Calculated properties

clean (010) surface of β-Ga2O3, surface Ga atom (bonded to 3 O, and to N of the adsorbate; 0.1 Å below the adsorbate-free surface's top heavy atom) beside intact adsorbed pyridine, adsorption density 0.73 nm⁻²
functional: PBEsol ΔSCF on r²SCAN+rVV10 geometries
remark: its lab check passed, but had no case like this; the surface is metastable, as it has a lower form; its calibration, in a metal, may not carry over
BE(Ga 2p3/2) relative to E_vac of the surface prior to adsorption (single-line experimental calibration): 1122.83 eV